DFT results

With r2SCAN+rVV10+SOC, we obtain for a Cd-on-Ti substitution (next to 10 Pd and 4 Ti) in Pd5Ti3 (space group P4/mmm) (on 1 of 12 sublattice sites) (remark: doubtful: it includes the strain energy of another functional's geometry) a ΔE_sub of 1.36 eV.